{"formula": "AlN (aluminum nitride)", "case": "Hf_Al-N_i complex, charge 0, atom: N with 1 N at 1.49 Å, 2 Al at 1.78 to 1.90 Å and 1 Hf at 2.06 Å, part of the defect", "xc": "r2SCAN ΔSCF", "remark": "such values missed their lab check", "N 1s core-level binding energy shift from the defect-free crystal [eV]": 0.17, "initial-state component of the nitrogen 1s XPS chemical shift, referenced to the defect-free host [eV]": 0.24, "ΔE_B(N 1s) due to final-state effects (vs. the pristine host) [eV]": -0.07}
{"formula": "GaN (gallium nitride)", "case": "Be_Ga-In_Ga complex, charge 0, spin 1/2, about C1 symmetry, nucleus: In with 4 N at 2.10 to 2.12 Å, part of the defect, 3.82 Å from the atom with the most spin", "xc": "HSE06", "remark": "the isotropic part lacks core polarization", "¹¹⁵In isotropic hyperfine constant [MHz]": -3.32, "¹¹⁵In anisotropic HF coupling A_aniso (A∥ = A_iso + 2A_aniso) [MHz]": 0.33}
{"formula": "substitutional zinc (Zn_Al) near the interface in an amorphous Al2O3-on-InGaZn4O7 stack, both layers amorphous", "case": "5.1 Å deep in the a-Al2O3 layer measured from interface 2, bonded to 5 O", "xc": "HSE06", "remark": "one site in one model; this method missed its lab check", "isotropic HFCC (17O) of the atom with the largest spin population, charge state 0 [MHz]": -121.3}
{"formula": "reaction Ru(chd)(CO)2* → Ru(CO)2* + chd* on Al/Ru-terminated RuAl(110)", "case": "chd: 1,3-cyclohexadiene", "xc": "r2SCAN+rVV10//rev-vdW-DF2", "remark": "the same calculation in rev-vdW-DF2 missed its lab check; DFT didn't follow the whole path; the slab's lower magnetic state isn't used", "E_a from the adsorbed reactant [eV]": 1.14}
{"formula": "hydroxylated monoclinic HfO2(-111), with 2.3 terminal OH and 2.3 bridging OH per nm²", "case": "F atom (bonded to Ta; accepting an H bond from O; one of 3 alike) of intact adsorbed TaF5, coverage 0.76 per nm²", "xc": "HSE06 ΔSCF on r2SCAN+rVV10 geometries", "remark": "not checked against measurements; partly dissociated, with a bond stretched by over 18%; a bond of the surface opens", "F 1s core-electron binding-energy shift relative to molecular TaF5 in the gas phase, F bound to Ta, mean over 5 atoms [eV]": -3.02}
{"formula": "the reaction Hf(cyclo[CCHCHCHCH])Cp(NH)* → HfCp(NH)* + cyclo[CCHCHCHCH]* on Hf/N-terminated HfN(100)", "xc": "rev-vdW-DF2", "d_TS(Hf-C), breaking bond [Å]": 3.20, "abs(ν_imag) at the TS, rigid slab [1/cm]": 23, "total net Bader charge of the adsorbed species in the TS geometry [e]": -1.30, "ZPE(TS) − ZPE(reactant state) [eV]": 0.03}
{"formula": "gaseous ZnEt(OSiH3)", "case": "name: ethyl(siloxo)zinc", "xc": "binary-encounter-Bethe (BEB) theory on G0W0 levels//ωB97X-D3(BJ)", "remark": "not checked against measurements", "k_iz (Maxwellian, T_e = 2 eV) [m³/s]": 2.7e-16, "k_iz (Maxwellian, T_e = 3 eV) [m³/s]": 2.5e-15, "k_iz (Maxwellian, T_e = 5 eV) [m³/s]": 1.8e-14, "k_iz (Maxwellian, T_e = 10 eV) [m³/s]": 9.5e-14}
{"formula": "cleavage of the Ti–O bond by HF in water for the Ti(OH)3-OTi(OH)3 cluster model of TiO2", "case": "1 further explicit water, etchant at 1 M, pathway in which the metal is attacked first by the new group", "xc": "r2SCAN-D4/SMD//B3LYP-D4", "remark": "this method missed its lab check; the metal has fewer neighbors than in many solids, so may react far more easily than its film; the metal may hold too few waters; ωB97M-V's barriers on metals are below measured ones; forms with a further bridge, which can be much lower, were left out", "Gibbs free energy barrier at 25 °C (largest rise from the reactants or any preceding minimum) [kJ mol⁻¹]": 62.8, "log10 of the Eyring rate constant per bond (s⁻¹) at 25 °C and 1 M etchant": 1.8}
{"formula": "amorphous-phase Ga2O3", "case": "O atom (bonded to 3 Ga; 2.93 Å from the defect) at an O vacancy holding two H (charge 0; as two H on metals; the missing O was bonded to 3 Ga; nearest metals Ga at 1.9 Å, Ga at 2.2 Å, Ga at 2.6 Å, Ga at 2.7 Å and Ga at 2.9 Å)", "xc": "r2SCAN", "remark": "such values missed their lab check; a learned potential made the glass", "¹⁷O NMR quadrupolar coupling parameter C_Q [MHz]": 4.94, "η_Q": 0.28}
{"formula": "B-Nb2O5", "sg": "No. 15", "case": "Re_Nb center", "xc": "DD-RSH-CAM", "remark": "a charge may not be stable", "zero-phonon line for hole capture in charge state +1 [eV]": 2.96, "reorganization energy for hole capture by the q = +1 defect [eV]": 1.23, "average phonon energy for hole capture in charge state +1 [meV]": 83, "lower bound on the HR factor for hole capture at charge +1": 14.8, "ΔE_b (classical, nonradiative hole capture, q = +1) [eV]": 0.60, "free-to-bound emission peak (radiative hole capture, initial q = +1) [eV]": 1.73}
{"formula": "a single Sb adatom on θ-TaN(0001), with a full layer of NH in the places of the next N", "case": "unreacted with the surface", "xc": "RPBE", "remark": "the same calculation in r2SCAN+rVV10 missed its lab check; an idealized termination", "−E_ads, relative to the free atom (positive for stable adsorption) [eV]": 0.17}
{"formula": "excess W atom in non-crystalline GeSe", "case": "q = 0, ensemble mean over amorphous models, lowest-energy site in each", "xc": "PBEsol on r2SCAN geometries", "remark": "not checked against measurements; a learned potential made the glass", "solution energy relative to bulk W [eV]": 0.86, "solution energy relative to a free tungsten atom [eV]": -8.29}